PbSr₃NaB₃N₆ (R3̄m, no. 166) by SCAN (remark: doubtful: it includes the strain energy of another functional's geometry) => mixing enthalpy with respect to Im3̄m NaSr₄B₃N₆ and Im3̄m NaPb₄B₃N₆ -8.763 meV/atom
NiLaGe₂ (Cmcm, no. 63) by DFT (LDA) (remark: doubtful: it includes the strain energy of another functional's geometry) => formation energy per atom -0.8 eV/atom
TaSr₂N₃ (C2/c, no. 15), substitutional Se impurity at the N site (site 1 of 4), substitution level 1/12 by DFT (LDA) (remark: doubtful) => cell spin magnetic moment 0.388 μ_B, largest on-site spin moment 0.029 μ_B
RhRuCaC₂ (I4̄m2, no. 119), (100)-oriented surface, 14.8 Å thick film by hybrid DFT (HSE06) => density of states N(E) averaged over approximately E_F ± 0.2 eV 0.229 states/eV per atom
Mn2Fe4CoPd5 (Pmm2) by DFT-PBEsol (remark: not the ground state) => magnetic moment per atom 1.9 Bohr magnetons per atom
InLaO (P4/nmm, no. 129) by DFT (r2SCAN) => a 4.093 Å, unit-cell edge length c 8.572 Å
InNbTaC (P6̄m2, no. 187), (112̄0)-oriented surface, 4.7 Å thick film by DFT (r2SCAN) => density of states N(E) averaged over approximately E_F ± 0.2 eV 0.447 states/eV per atom
InMgBr₃ (Pnma, no. 62), (010)-oriented surface, 3.9 Å thick film by AM05 => ionization potential 6.0 eV
Ni₂PdPt₂Fe₅ (P4/mmm, no. 123) by DFT-PBEsol => stiffness matrix element C13 163.0 GPa, stiffness matrix element C33 314.6 GPa, stiffness matrix element C44 130.1 GPa, largest on-site spin moment 2.832 μ_B, Voigt-Reuss-Hill Poisson ratio ν_VRH 0.292, polycrystalline longitudinal sound velocity 5.482 km/s
Ag₃MnSe₄ (I4̄2m, no. 121), (100)-oriented surface, 11.7 Å thick film by r²SCAN+rVV10 => density of states N(E) averaged over approximately E_F ± 0.2 eV 0.465 states/eV per atom, near-E_F spin polarization 44.11 %, largest on-site spin moment 3.568 μ_B
AgCu₃Sc₄O₈ (Imm2, no. 44) by DFT (r2SCAN) (remark: doubtful) => CBM effective mass 0.76 mₑ
Al₂Ru₃W (P4/mmm, no. 123) by PET-OMat-S (machine-learned potential) (remark: without LO-TO splitting) => highest Γ-point phonon frequency 358 cm^-1
SrCdH4F8 (F222) by SevenNet-l3i5 (machine-learned potential) => bulk modulus B_0 54 GPa
Fe₃Ta₂La (P4/mmm, no. 123) by AM05 => calculated E_gap 0.0 eV
Fe₂P₂O₇ (iron(II) pyrophosphate) (C2/m, no. 12), neutral O-site vacancy (site 3 of 3), relative to the pure elements, supercell of 33 atoms by DFT (r2SCAN) (remark: doubtful: the cells may be in different spin or electronic states, so their differences needn't come from the stated change) => E_form 3.7 eV
Cs2TeI4 (I4/mmm), neutral Te vacancy, 28-atom cell, from the pure elements by DFT (LDA) (remark: doubtful: it includes the strain energy of another functional's geometry) => E_form 1.9 eV